DFT results

AlGePo (#166); HSE06 hybrid DFT; theoretical minimum direct energy gap: 0.61 eV; theoretical fundamental gap including spin–orbit effects: 0.32 eV; theoretical lowest direct bandgap including spin-orbit interaction: 0.32 eV
Rh(Se2O5)(SeO4) (#9); HSE06 hybrid DFT; theoretical minimum direct energy gap: 1.46 eV
Ca2RuIrO6 (#12); HSE06 hybrid DFT; theoretical minimum direct energy gap: 1.63 eV
Rb2YInCl6 (#14); HSE06 hybrid DFT; theoretical minimum direct energy gap: 4.32 eV; theoretical fundamental gap including spin–orbit effects: 4.28 eV
RhGeTe (#61); HSE06 hybrid DFT; theoretical minimum direct energy gap: 0.81 eV; theoretical fundamental gap including spin–orbit effects: 0.65 eV; theoretical lowest direct bandgap including spin-orbit interaction: 0.69 eV
RaPa2N4 (#227); HSE06 hybrid DFT; theoretical minimum direct energy gap: 3.39 eV; theoretical fundamental gap including spin–orbit effects: 3.10 eV; theoretical lowest direct bandgap including spin-orbit interaction: 3.10 eV
MnGa2WO8 (#65); HSE06 hybrid DFT; theoretical minimum direct energy gap: 2.32 eV; theoretical fundamental gap including spin–orbit effects: 2.32 eV
C5H3BrO2 (#33); HSE06 hybrid DFT; theoretical minimum direct energy gap: 3.87 eV; theoretical fundamental gap including spin–orbit effects: 3.60 eV
Cr3SBr7 (#156); HSE06 hybrid DFT; theoretical minimum direct energy gap: 2.72 eV
Cs2BiPuO6 (#225); r2SCAN meta-GGA; theoretical minimum direct energy gap: 1.74 eV; theoretical fundamental gap including spin–orbit effects: 1.00 eV
LiYb(CO3)2 (#15); r2SCAN meta-GGA; theoretical minimum direct energy gap: 0.70 eV; theoretical fundamental gap including spin–orbit effects: 0.64 eV
bismuth antimonate (#14); HSE06 hybrid DFT; theoretical minimum direct energy gap: 3.07 eV; theoretical fundamental gap including spin–orbit effects: 2.83 eV; theoretical lowest direct bandgap including spin-orbit interaction: 2.83 eV